First-principles data

BEEF-vdW gives the (010) surface of PtAg3 (C2/m) (5.7 Å film) (remark: doubtful: it includes the strain energy of another functional's geometry) a surface formation energy of 1.1 J m⁻².

DFT-PBEsol gives the (010) surface of Cd4S3Se (C2/m) (3.9 Å film) a surface formation energy of 0.5 J m⁻².

r2SCAN+SOC gives the (10-10) surface of Nb4V2Mo3 (P-3m1) (7.8 Å film) a surface formation energy of 2.8 J m⁻².

DFT (r2SCAN) gives the (1 1 0) surface of RuPdGa<sub>2</sub> (No. 225) (thickness t = 6.4 Å) a surface formation energy of 1.3 J m⁻².

DFT-PBEsol predicts that the (0 0 1) surface of ScIrGa (No. 62) (thickness t = 3.7 Å) has a surface formation energy of 1.7 J m⁻².

DFT (r2SCAN) gives the (1 1 0) surface of AgCu<sub>9</sub> (No. 47) (thickness t = 8.3 Å) a surface formation energy of 1.4 J m⁻².

vdW-DF-cx predicts that the (100) surface of SrZnO2 (Pna21) (9.4 Å film) (remark: doubtful: it includes the strain energy of another functional's geometry) has a surface formation energy of 1.0 J m⁻².

BEEF-vdW predicts that the (1 0 0) surface of AgSn<sub>5</sub>Sb<sub>4</sub> (No. 139) (thickness t = 12.0 Å) (remark: doubtful: it includes the strain energy of another functional's geometry) has a surface formation energy of 0.2 J m⁻².